Calculated properties

Task: estimate the r2SCAN meta-GGA result for K2Zn2AsSb (P-6m2).
Answer: formation energy -0.53 eV/atom

Q: What does DFT (PBEsol) give for CuInSi2O6 (R32)?
A: The formation energy is -1.87 eV/atom.